Simulation summary

r²SCAN+rVV10 run on Li2HgSe2 in C2/m finished: computed E_gap = 1.9 eV